DFT results

crystal, space group, theory, 300 K lattice-scattering resistivity in the basal plane [uOhm cm], e-ph resistivity at 300 K (I ∥ c) [uOhm cm], total EPC strength λ, electronic mean free path at T = 300 K [nm]
MgCo3Al2, "P4/mmm, No. 123", r²SCAN, 3.426, 4.321, 0.069, 39.63
Co2Si2Ge, P-3m1, r²SCAN, 31.47, 54.60, 0.263, 7.813